Calculated properties

r2SCAN+rVV10 gives hexagonal CrS2 [P63/mmc, #194] a theoretical monolayer band gap of 0.80 eV and a theoretical lowest single-layer direct bandgap of 0.86 eV. HSE06 hybrid DFT gives triclinic BaBi2F12 [P-1, #2] a theoretical monolayer band gap of 5.21 eV. HSE06 hybrid DFT predicts that rhombohedral GeTe [R-3m, #166] has a theoretical monolayer band gap of 2.35 eV. r2SCAN+rVV10 predicts that orthorhombic Ba6Ag2Al [Fmmm, #69] has a theoretical monolayer band gap of 0.00 eV. HSE06 hybrid DFT gives GeS2 [P42/nmc] a theoretical monolayer band gap of 2.65 eV. HSE06 hybrid DFT gives monoclinic BiSbBr6 [C2, #5] a theoretical monolayer band gap of 3.28 eV. HSE06 hybrid DFT predicts that AuSeO3 [P-1] has a theoretical monolayer band gap of 2.19 eV. HSE06 hybrid DFT predicts that monoclinic C10H8Dy2N4O14S [C2/c, #15] (remark: 4f levels left out) has a theoretical monolayer band gap of 4.74 eV. r2SCAN+rVV10 gives Ba4PdP [P2/m] a theoretical monolayer band gap of 0.00 eV. HSE06 hybrid DFT predicts that rhombohedral Ta2W2O11 [R-3m, #166] has a theoretical monolayer band gap of 4.47 eV. HSE06 hybrid DFT predicts that NaNpCl6 [C2/m] has a theoretical monolayer band gap of 2.59 eV. HSE06 hybrid DFT predicts that monoclinic Se2O2F2 [C2, #5] has a theoretical monolayer band gap of 2.81 eV. r2SCAN+rVV10 predicts that monoclinic NiCoMnTe3 [P21/m, #11] has a theoretical monolayer band gap of 0.00 eV. r2SCAN+rVV10 predicts that monoclinic GaCl [C2/m, #12] has a theoretical monolayer band gap of 0.99 eV. r2SCAN+rVV10 predicts that rhombohedral SrZn [R-3m, #166] has a theoretical monolayer band gap of 0.00 eV. HSE06 hybrid DFT predicts that Sb2S3 [P21/c] has a theoretical monolayer band gap of 2.68 eV. HSE06 hybrid DFT predicts that triclinic AuGeF6 [P-1, #2] has a theoretical monolayer band gap of 3.15 eV. r2SCAN+rVV10 gives AgMo6Te6 [C2/m] a theoretical monolayer band gap of 0.00 eV. HSE06 hybrid DFT gives monoclinic SnSeS [C2/m, #12] a theoretical monolayer band gap of 1.71 eV. HSE06 hybrid DFT gives monoclinic SbAtBr2 [C2/m, #12] a theoretical monolayer band gap of 2.72 eV. HSE06 hybrid DFT predicts that tetragonal Ca2ZnO2Br2 [I4/mmm, #139] has a theoretical monolayer band gap of 3.61 eV. HSE06 hybrid DFT gives triclinic ScPSe2S2 [P-1, #2] a theoretical monolayer band gap of 2.43 eV. r2SCAN+rVV10 gives triclinic ordered GeSe0.75S0.25 [P-1, #2] a theoretical monolayer band gap of 1.70 eV and a theoretical lowest single-layer direct bandgap of 1.87 eV. HSE06 hybrid DFT gives tetragonal Ag2Te [P4212, #90] a theoretical monolayer band gap of 1.36 eV.